* bare NiSi(010), in the setting Pnma, whose b is the shortest axis, surface Si atom (bonded to 4 Ni and Si, and to O of the adsorbate; 0.1 Å above the adsorbate-free surface's top heavy atom) beside intact adsorbed SiMe3(OMe), coverage 0.89 per nm²: r²SCAN ΔSCF on r²SCAN+rVV10 geometries (remark: its lab check passed, but had no case like this; the thin slab distorts; the surface is metastable, as it has a lower form) Fermi-referenced Si 2p3/2 XPS binding energy calibrated to a single measured peak 100.11 eV, binding energy offset of the silicon 2p3/2 photoemission peak from the substrate's own peak 0.55 eV, Si 2p3/2 BE shift from the substrate line (initial-state part only) 0.47 eV, final-state contribution to the Si 2p3/2 core-level shift relative to the substrate peak 0.08 eV
* Si(100)-2×1 surface saturated with H–Si–Si–OH dimers, all oriented the same way within a row, surface Si atom (bonded to O and 2 Si, and to C of the adsorbate; 1.4 Å below the adsorbate-free surface's top heavy atom) beside reacted CO (inserted into a surface Si-Si bond), 0.85 nm⁻² coverage: r²SCAN ΔSCF on r²SCAN+rVV10 geometries (remark: other products may be lower) binding energy E_b of the silicon 2p3/2 level with respect to the vacuum level of the surface without adsorbates (calibrated to one measured line) 104.50 eV, binding energy offset of the silicon 2p3/2 photoemission peak from the substrate's own peak 0.93 eV, Si 2p3/2 BE shift from the substrate line (initial-state part only) 0.41 eV, final-state contribution to the Si 2p3/2 core-level shift relative to the substrate peak 0.52 eV
* bare CoSi2(111), ending in a Si-Co-Si trilayer, Si atom (in C6H18N3Si; bonded to 3 N, and to Co of the surface) of reacted SiH(NMe2)3 (split into C6H18N3Si (on Co and Si) and H (on Co)), coverage 0.91 per nm²: RPBE ΔSCF on r²SCAN+rVV10 geometries (remark: its lab check passed, but had no case like this; other products may be lower) Fermi-referenced Si 2p3/2 XPS binding energy calibrated to a single measured peak 101.32 eV, binding energy offset of the silicon 2p3/2 photoemission peak from the substrate's own peak 1.83 eV
* dried amorphous SiO2 surface with strained, exposed Si and a free OH density of 1.4 nm⁻², Si atom (bonded to 3 H and N; one of 3 alike) of intact adsorbed trisilylamine, 0.69 nm⁻² coverage: HSE06 ΔSCF on r²SCAN+rVV10 geometries (remark: its lab check passed, but had no case like this; one small patch, and a learned potential made the glass; the surface is metastable, as it has a lower form; at best metastable, as a reacted form is lower) binding energy E_b of the silicon 2p3/2 level with respect to the vacuum level of the surface without adsorbates (calibrated to one measured line) 107.83 eV, binding energy offset of the silicon 2p3/2 photoemission peak from the substrate's own peak -1.02 eV
* NH2- and NH-covered beta-phase Si3N4(0001) (6.0 and 6.0 per nm², respectively), Si atom (in ClH7HfN3Si; bonded to 2 H, 2 N and Cl) of the adsorbed product of the step Hf-N-H* + SiH2Cl2 → Hf-N-SiH2Cl* + HCl (earlier: HfCl4 binds at N-H and loses Cl as HCl, then NH3 replaces the grafted group's Cl with NH2, releasing HCl (three times)), 0.67 nm⁻² coverage: r²SCAN ΔSCF on r²SCAN+rVV10 geometries (remark: its lab check passed, but had no case like this; the product may have lower forms) binding energy E_b of the silicon 2p3/2 level with respect to the vacuum level of the surface without adsorbates (calibrated to one measured line) 104.03 eV, binding energy offset of the silicon 2p3/2 photoemission peak from the substrate's own peak -0.64 eV, Si 2p3/2 BE shift from the substrate line (initial-state part only) -1.03 eV, final-state contribution to the Si 2p3/2 core-level shift relative to the substrate peak 0.39 eV